Simulation summary

| crystal | symmetry | method | plasma frequency [eV] | Fermi velocity vF (rms) [×10⁵ m/s] | resistivity–mean free path product (ρλ) [×10⁻¹⁶ Ω m²] | minimum plasma frequency [eV] | ωp,max [eV] | ρλ along the most favorable axis [×10⁻¹⁶ Ω m²] |
|---|---|---|---|---|---|---|---|---|
| La2GaAl7 | P-4m2 | r2SCAN | 4.50 | 5.98 | 16.2 | 4.45 | 4.60 | 14.6 |